Crystal, Case, Functional, Remark, k_stretch(H–P) for the 5th–6th nearest P [eV/Å²]
zinc blende InP, "H at an interstitial site, charge -1", HSE06 hybrid DFT, "rough, as an atom is too loosely held to be harmonic; rough, as it relaxed to another structure than r2SCAN's; that move may be an artifact of one k-point", 0.8